DFT results

formula	symmetry	system	functional	remark	result
wurtzite AlN	P63mc, #186	Mg–B defect pair (Mg_{Al}–B_{Al}), Q = 0, S = 1/2, point group ~Cs	DD-PBE0 on HSE06 geometries	-	net spin on all the Al atoms 0.01 electrons; net spin on all the B atoms 0.00 electrons; net spin on all the Mg atoms 0.00 electrons; net spin on all the N atoms 0.99 electrons
α-Al2O3	R-3c, #167	Si–La defect pair (Si_{Al}–La_{Al}), q = 0, S = 1/2, approximately C1 symmetry	hybrid DFT (HSE06)	this charge is never the stable one	net spin on all the Al atoms 0.03 electrons; net spin on all the La atoms 0.03 electrons; net spin on all the O atoms 0.43 electrons; net spin on all the Si atoms 0.50 electrons
HfZrO4	Pc, #7	Ta–Al defect pair (Ta_{Hf}–Al_{Hf}), polar orthorhombic phase, alternating Hf/Zr (001) layers, charge state -1, S = 1/2, approximately C1 symmetry	hybrid DFT (HSE06)	-	net spin on all the Al atoms 0.00 electrons; net spin on all the Hf atoms 0.01 electrons; net spin on all the O atoms 0.22 electrons; net spin on all the Ta atoms 0.69 electrons; net spin on all the Zr atoms 0.07 electrons